{"formula": "Si", "sg": "Fd-3m", "case": "fully relaxed (111)[1-10] shear deformation", "xc": "PBEsol", "Cauchy shear stress at 21% shear strain [GPa]": 7.40, "Cauchy shear stress at 24.5% shear strain [GPa]": 7.64, "Cauchy shear stress at 28% shear strain [GPa]": 7.46}
{"formula": "reaction Ti(N(CH3)2)3* → Ti(N(CH3)2)2* + N(CH3)2* on Si-terminated C49-TiSi2(021) (axes a < c < b)", "xc": "rev-vdW-DF2", "remark": "this method puts whole depositions too far uphill", "reaction energy with each species adsorbed separately [eV]": -0.64}
{"formula": "aqueous [HfCl3(OH)(H2O)2] complex", "case": "octahedral, S = 0", "xc": "ωB97M-V/SMD//B3LYP-D4 with 12 explicit outer waters", "total IAO charge on the outer water molecules [e]": 0.37}
{"formula": "Ni2Al3", "sg": "P-3m1", "case": "off-center H on the Ni site", "xc": "PBEsol + defect scattering theory", "remark": "not checked against measurements", "orientationally averaged specific residual resistivity (dilute limit) [μΩ cm per at.%]": 10.9}